* wurtzite GaN containing 41.7 at.% erbium relative to total cations, zero pressure, one Ga28Er20N48 SQS, single-domain state: LDA (remark: the same calculation in r2SCAN+rVV10 missed its lab check) piezoelectric charge coefficient (d33) 23.0 pm/V, piezoelectric charge coefficient (d31) -9.7 pm/V, piezoelectric charge coefficient (d15) -5.5 pm/V, film piezoelectric modulus d33,f under substrate clamping, along c 10.36 pm/V
* reaction WF5Cl(g) + e⁻ → WF4Cl⁺(g) + F(g) + 2e⁻: PBE0-D3(BJ)//ωB97X-D3(BJ) (remark: not checked against measurements) thermodynamic energy threshold E_thr at 0 K 13.40 eV
* zinc blende Al0.67Sc0.33N with B on 4.17% of the cation sites, stress-free, one quasi-random Al30Sc16B2N48 cell: r²SCAN (remark: not checked against measurements) total energy relative to the wurtzite structure 110.1 meV per formula unit
* an N dangling bond (backed by two Al and one Ga) near the interface of Si3N4 on the polar faces of Al0.25Ga0.75N, 1.0 Å into the Al0.25Ga0.75N from interface 2, the N face, (000-1), of Al0.25Ga0.75N against Si3N4: HSE06 (remark: one site in one model) total spin magnetisation in charge state -1 0.00 μB, minimum bond length at the N atom (N–Al bond), charge state -1 1.801 Å, q_IAO(N), charge state -1 -1.07 e
* one added water molecule (whole or as two hydroxyls) in amorphous InGaZnO4 of low density (5.24 g/cm³), at a site beside a void where it rests at charge 0 as two hydroxyls, with O bonded to Zn at 2.10 Å, Zn at 2.25 Å, In at 2.26 Å, and O bonded to Ga at 1.93 Å, Zn at 1.95 Å, Fermi level at the conduction band minimum, against water vapour: r²SCAN (remark: a learned potential made the glass; not checked against measurements, and a related check on crystals missed; without dispersion; one site in one model) energy required to form the defect in charge state 0 -1.09 eV
* amorphous Al2O3 with 7.2 OH groups/nm², Si atom (in Br3Si; bonded to 3 Br, and to O of the surface) of reacted SiBr4 (split into Br3HOSi (with OH from the slab, with no bond to the surface) and Br (on Al)), 0.90 nm⁻² coverage: PBEsol ΔSCF on r2SCAN+rVV10 geometries (remark: its lab check passed, but had no case like this; one small patch, and a learned potential made the glass; the surface is metastable, as it has a lower form; other products may be lower) Si 2p3/2 binding energy (referenced to the vacuum level of the adsorbate-free surface, calibrated to one measured line) 107.92 eV
* bare Cu(111), tetrakis(ethylmethylamido)hafnium adsorbed on a full inhibitor layer of butylphosphonic acid (bound by BuPO3H2 → PC4H10O3* + ½ H2; 5.4 per nm²), 1.48 nm² cell, gas at 10 Pa: transition-state theory on optB88-vdW//r2SCAN+rVV10 (remark: not checked against measurements; with estimated vibrations) lg θ_eq for molecular adsorption at 250 °C, with no reactions considered -9.5
* Al(Me-amd)(C2H5)* → Al(C2H5)* + Me-amd* on Al/Sc-terminated Al3Sc(111), Me-amd: N,N'-dimethylacetamidinate: rev-vdW-DF2 (remark: DFT didn't follow the whole path) transition-state Al–N bond length for the bond being broken 1.99 Å, imaginary frequency of the transition state (magnitude, rigid slab) 119 1/cm, net Bader charge on the adsorbate in the activated complex -0.61 e, ZPE difference between transition state and initial state 0.00 eV
* bimolecular surface reaction of IrF6 and BH2 adsorbates to IrF5 and BH2F adsorbates on the (211) face of iridium: harmonic transition-state theory on RPBE//rev-vdW-DF2 (remark: DFT didn't follow the whole path; further bonds break past the saddle) common logarithm of the rate constant of the forward reaction in s⁻¹ per site, at 200 °C and unit coverages 7.6, common logarithm of the rate constant of the forward reaction in s⁻¹ per site, at 300 °C and unit coverages 8.6, common logarithm of the rate constant of the forward reaction in s⁻¹ per site, at 400 °C and unit coverages 9.2
* gaseous MgEtCl, name: chloro(ethyl)magnesium: ωB97M-V//ωB97X-D3(BJ) (remark: not checked against measurements) IE_v 9.28 eV, AIE 8.55 eV, adiabatic electron affinity (AEA) 0.43 eV, vertical detachment energy (VDE) of the anion 0.99 eV
* alpha-quartz O2Si (P3221), Ir_Si defect, μ_tot(q = -3) = 2 μB, μ_tot(q = -4) = 1 μB: DD-r2SCAN (remark: the spin is unsure; an unsure charge correction) (3−/4−) defect level above the top of the valence band 9.28 eV, (3−/4−) defect level below the bottom of the conduction band 1.30 eV
* gas-phase reaction of a free electron with (CF3)2C=CH2 to produce the negative ion CF3C(CF2)CH2⁻ and one F atom, parent molecule: hexafluoroisobutene: CCSD(T)//ωB97X-D3(BJ) (remark: not checked against measurements) thermodynamic energy threshold E_thr at 0 K 3.66 eV
* cyclo[C(CH2CH2)CH(O)CHCHCHCH]* + O* → cyclo[C(CHCH2)CH(O)CHCHCHCH]* + OH* on Ru(10-15): rev-vdW-DF2 (remark: not checked against measurements) reaction energy with each species adsorbed separately -0.21 eV
* isolated neutral Te–Re atom pair, lowest state identified, atoms colliding head-on, vs. initial relative kinetic energy: scalar-relativistic CCSD(T) (remark: not checked against measurements; lacks spin-orbit coupling, which matters here) apsis of the collision at 1 eV 2.010 Å, apsis of the collision at 3 eV 1.924 Å, apsis of the collision at 10 eV 1.757 Å, apsis of the collision at 30 eV 1.544 Å, apsis of the collision at 100 eV 1.265 Å
* wurtzite GaN containing 16.7 at.% lanthanum relative to total cations, (0001) film, ε_xx = ε_yy = +2%, single SQS cell (Ga40La8N48): r2SCAN+rVV10 (remark: this method missed its lab check) ε_∞ perpendicular to c 6.36, optical dielectric constant along the c-axis 6.30
* pristine Mo(110) compared to a-SiO2 with a surface OH density of 4.1 per nm², initial uptake of tricarbonyl(trimethylenemethane)ruthenium after the inhibitor (dimethylamino)trimethylsilane (100 Pa; a full layer wherever it stays), P_prec = 10 Pa: transition-state theory on optB88-vdW//r2SCAN+rVV10 (no better than guessing on published processes) (remark: r2SCAN+rVV10 missed its lab check on sticking probabilities; first steps on ideal surfaces, not a film's selectivity; one patch of a glass that a learned potential made; the limits are for a further step that takes 1 s or no time; the reference surface relaxed to a lower form; the slab has a lower form; this approach missed its lab check on selectivity; uptake on Mo(110) is rough; uptake on SiO2 is rough) lower limit of log_10[R_uptake(Mo(110))/R_uptake(SiO2)] at 150 °C 23.6, lower limit of log_10[R_uptake(Mo(110))/R_uptake(SiO2)] at 250 °C 19.0, upper end of the range of log10(rate on Mo(110) / rate on SiO2) for uptake at 150 °C 28.1, upper end of the range of log10(rate on Mo(110) / rate on SiO2) for uptake at 250 °C 23.7
* gaseous Ni(O)H, name: hydridooxonickel: CCSD(T)//ωB97X-D3(BJ) (remark: not checked against measurements; a ground state's spin is unsure) IE_v 10.97 eV, adiabatic ionization energy (rearranged cation) 6.43 eV, vertical electron affinity (VEA) 2.85 eV, adiabatic electron affinity (AEA) 2.95 eV
* aqueous-phase scission of the germanium–silicon bond in GeH(GeH3)(SiH3)-SiH3 (a molecular model for SiGe) by the F⁻ ion, with 3 extra water molecules treated explicitly, 1 mol L⁻¹ etchant, direct pathway involving no adduct: ωB97M-V/C-PCM//B3LYP-D4 (remark: this method missed its lab check; ωB97M-V's barriers for Ge and SiGe are far above those from measured etch rates) ΔG‡ at 25 °C (maximum rise in G from the reactants or any prior minimum) 179.3 kJ mol⁻¹, log10 k (Eyring, per bond, k in s⁻¹, 25 °C, 1 M etchant) -18.6
* monoclinic HfO2 (P21/c), interstitial O next to interstitial O, charge -2, atom: O with 1 O at 1.45 Å and 4 Hf at 2.08 to 2.74 Å, part of the defect: r²SCAN QTAIM atomic charge of O in the ground state -0.68 e
* amorphous Ta2O5 with 4.7 OH per nm², methoxo(methyl)bis(methylcyclopentadienyl)hafnium adsorbed, 1.27 nm² cell, gas at 10 Pa: transition-state theory on r2SCAN+rVV10 (remark: not checked against measurements; one patch of a glass that a learned potential made; the adsorbed molecule has a nearly broken bond; the slab has a lower form) lg θ_eq for molecular adsorption at 250 °C, with no reactions considered -0.6
* atomic O/Co(0001), clean surface, adsorbate density 1.19 nm^-2: rev-vdW-DF2 d_min(O_ads-Co_surf) 1.85 Å
* amorphous In2O3, In atom (bonded to 5 O at 2.06 to 2.23 Å), quenched, defect-free, sample ID 4: HSE06 on r2SCAN geometries (remark: such values missed their lab check, which had only other elements; a learned potential made the glass) ¹¹⁵In quadrupolar coupling constant C_Q 131 MHz
* the reaction N2* → 2 N* on Si-terminated IrSi(011) (axes b < a < c): optB88-vdW//rev-vdW-DF2 (remark: not checked against measurements) reaction energy with each species adsorbed separately 1.56 eV
* the gas-phase dissociative ionization e⁻ + C2F3Cl → C2F3 + Cl⁺ + 2 e⁻, parent molecule: chlorotrifluoroethylene: ωB97M-V//ωB97X-D3(BJ) thermodynamic energy threshold E_thr at 0 K 17.21 eV
* free-standing monolayer 1H-MoS2 with a 21.8°, Mo-Mo-bonded 5-7 tilt boundary and one adsorbed Al atom: RPBE on r2SCAN+rVV10 geometries (remark: not checked against measurements; the top is a crossing of two electronic states; a trap on the path costs more to leave; assumes that the spin changes freely; leaving the opening costs more; this method shows no barrier at that structure) energy barrier for passing through the monolayer from the landing site -0.05 eV
* B1 CTi: r2SCAN with spin–orbit coupling (remark: not checked against measurements) Fermi surface area (both spin channels included) 13.1 Å⁻², ⟨v_F⟩ 6.94 ×10⁵ m/s, density of states at the Fermi level 0.125 states/(eV atom)
* gas-phase reaction PH2(NH2) → PH2 + NH2: r2SCAN-D4//PBE0-D3(BJ) (remark: not checked against measurements) BDE_298 294.8 kJ mol⁻¹
* glassy SiO_x at x = 1.75 (Si40O70 structural model), reaction Si-O + NH3 → Si-NH2 + H-O of one molecule with one Si-O bond, attack at the Si of one SiO4 unit, 1.61 Å bond taken as typical, leaving O shared by 2 Si with a bridging angle of 142°: rev-vdW-DF2 on r2SCAN+rVV10 geometries (remark: barely checked against measurements; the glass is a bond-switching model; probably about 0.2 eV too low, to judge by coupled cluster on molecules) TS energy (relative to the isolated molecule and bare glass) 1.63 eV
* gaseous Zr(SiCl3)Cl3, name: trichloro(trichlorosilyl)zirconium: ωB97M-V//ωB97X-D3(BJ) Zr 4d AO contribution to the excess-electron MO (optimized anion) 73 %, Cl 3p AO contribution to the excess-electron MO (optimized anion) 14 %, share of the attached electron's orbital in the relaxed anion not accounted for by the isolated atoms' occupied shells 8 %, r.m.s. radius of the attached electron's orbital in the geometry-optimised anion 1.7 Å
* cristobalite-like GeSe2 (I-42d), Hf_Ge defect: HSE06 (remark: a further charge may be stable) maximum stable charge state, q_max 0.00 e, lower limit of the stable charge states -2 e
* gas-phase reaction Ru(NH2)3⁻ → Ru(NH2)2 + NH2⁻: ωB97M-V//ωB97X-D3(BJ) (remark: not checked against measurements; a ground state's spin is unsure) energy of dissociation at 0 K 3.24 eV
* amorphous Ga-Zn mixed oxide with a molar Ga-to-Zn ratio of 2:1, Zn atom (bonded to 5 O; 2.98 Å from the defect) at an O vacancy holding one H (charge +1; as H on metal; the missing O was bonded to 3 Ga; nearest metals Ga at 1.8 Å, Ga at 2.0 Å, Ga at 2.3 Å, Zn at 3.2 Å and Ga at 3.3 Å): HSE06 on r2SCAN geometries (remark: such values missed their lab check; a learned potential made the glass) C_Q (e²qQ/h) of ⁶⁷Zn -17.7 MHz